Crystal, Space group, System, Functional, Remark, Result
Sr3ZnMg3Si2, P-62m, -, DFT-r2SCAN, -, room-temperature resistivity 72.6 μΩ cm
ScCuAg2, P4mm, -, DFT-PBEsol, -, formation energy -0.15 eV atom⁻¹
Y3Ru2Au, P4/mmm, -, DFT-HSE06, -, computed band gap 0.00 eV
Ga5PN3Sb, R3m, -, DFT-HSE06, -, V/N 16.3 Å^3/atom
Ca2Pt3Cu, R-3m, -, DFT-r2SCAN, -, formation energy -0.89 eV atom⁻¹
LiAgAlGaS4, I-4, -, DFT-r2SCAN, -, formation energy -1.05 eV atom⁻¹
LiScSeTe, R3m, -, DFT-HSE06, -, computed band gap 1.28 eV
LuMoO4I, C2/m, -, DFT-HSE06, -, lowest zone-centre optic mode frequency (negative when imaginary) 29.94 cm^-1
Ag3In, Pmm2, -, DFT-r2SCAN, "doubtful: the cells may differ in a second way, such as a distortion that only some of them made, so their differences needn't come from the stated change", room-temperature resistivity 6.0 μΩ cm
MgHg3ZnTe5, R3m, under 3 GPa pressure, DFT-r2SCAN, -, V/N 31.7 Å^3/atom
CaAg2SnTe4, I-42m, -, DFT-HSE06, -, electron effective mass 0.20 m_e
ordered CdSe0.8Te0.2, R3m, -, vdW-DF-cx, -, formation energy -0.49 eV atom⁻¹